Computed values

In3Al2P2Sb3 [R3m] by r2SCAN => heat of formation -0.29 eV/atom